[transition-state theory on r²SCAN+rVV10] one adsorbed Bi atom on an Al(110) substrate (remark: this method missed its lab check on barriers): k_hop,2 per path, second-easiest direction (T = 25 °C) = 0.87 s⁻¹, k_hop,2 per path, second-easiest direction (T = 100 °C) = 220 s⁻¹, k_hop,2 per path, second-easiest direction (T = 250 °C) = 120000 s⁻¹, k_hop,2 per path, second-easiest direction (T = 400 °C) = 4e+06 s⁻¹
[transition-state theory on PBEsol] one adsorbed Bi atom on an W(211) substrate (remark: the same calculation in r2SCAN+rVV10 missed its lab check on barriers): k_hop,2 per path, second-easiest direction (T = 25 °C) = 1.1e-11 s⁻¹, k_hop,2 per path, second-easiest direction (T = 100 °C) = 4.7e-07 s⁻¹, k_hop,2 per path, second-easiest direction (T = 250 °C) = 0.089 s⁻¹, k_hop,2 per path, second-easiest direction (T = 400 °C) = 74 s⁻¹
[transition-state theory on PBEsol with r²SCAN+rVV10's prefactor] one adsorbed Cr atom on an Cu(110) substrate (remark: the same calculation in r2SCAN+rVV10 missed its lab check on barriers): k_hop,2 per path, second-easiest direction (T = 25 °C) = 3.6e-09 s⁻¹, k_hop,2 per path, second-easiest direction (T = 100 °C) = 6.2e-05 s⁻¹, k_hop,2 per path, second-easiest direction (T = 250 °C) = 4.1 s⁻¹, k_hop,2 per path, second-easiest direction (T = 400 °C) = 2000 s⁻¹
[transition-state theory on r²SCAN+rVV10] single Ti adatom on clean NiAl(110) (remark: this method missed its lab check on barriers): k_hop,2 per path, second-easiest direction (T = 25 °C) = 25 s⁻¹, k_hop,2 per path, second-easiest direction (T = 100 °C) = 4300 s⁻¹, k_hop,2 per path, second-easiest direction (T = 250 °C) = 1.5e+06 s⁻¹, k_hop,2 per path, second-easiest direction (T = 400 °C) = 3.8e+07 s⁻¹
[transition-state theory on r²SCAN+rVV10] single Re adatom on clean GaN(10-10) (remark: this method missed its lab check on barriers; a lower site may have been missed; the adatom is metastable, as it's lower once it enters or rearranges the surface; assumes that the spin changes freely along the path): k_hop,2 per path, second-easiest direction (T = 25 °C) = 5.3e-19 s⁻¹, k_hop,2 per path, second-easiest direction (T = 100 °C) = 1.4e-12 s⁻¹, k_hop,2 per path, second-easiest direction (T = 250 °C) = 3e-05 s⁻¹, k_hop,2 per path, second-easiest direction (T = 400 °C) = 0.34 s⁻¹
[transition-state theory on r²SCAN+rVV10 with PBEsol's prefactor] one adsorbed Os atom on an Rh(110) substrate (remark: this method missed its lab check on barriers; functionals disagree on its spin; the slab's magnetism may be an artefact): k_hop,2 per path, second-easiest direction (T = 25 °C) = 1.7e-21 s⁻¹, k_hop,2 per path, second-easiest direction (T = 100 °C) = 7e-15 s⁻¹, k_hop,2 per path, second-easiest direction (T = 250 °C) = 2.5e-07 s⁻¹, k_hop,2 per path, second-easiest direction (T = 400 °C) = 0.0038 s⁻¹
[transition-state theory on r²SCAN+rVV10] Ag adatom on α-Al2O3(0001)–OH with 15.3 bridging OH/nm², single-adatom limit (remark: this method missed its lab check on barriers): k_hop,2 per path, second-easiest direction (T = 25 °C) = 680000 s⁻¹, k_hop,2 per path, second-easiest direction (T = 100 °C) = 1.3e+07 s⁻¹, k_hop,2 per path, second-easiest direction (T = 250 °C) = 3.7e+08 s⁻¹, k_hop,2 per path, second-easiest direction (T = 400 °C) = 2.4e+09 s⁻¹
[transition-state theory on rev-vdW-DF2 with r²SCAN+rVV10's prefactor] one Pd atom on an otherwise adsorbate-free monoclinic ZrO2(-111) slab (remark: the same calculation in r2SCAN+rVV10 missed its lab check on barriers): k_hop,2 per path, second-easiest direction (T = 25 °C) = 1600 s⁻¹, k_hop,2 per path, second-easiest direction (T = 100 °C) = 130000 s⁻¹, k_hop,2 per path, second-easiest direction (T = 250 °C) = 1.8e+07 s⁻¹, k_hop,2 per path, second-easiest direction (T = 400 °C) = 2.8e+08 s⁻¹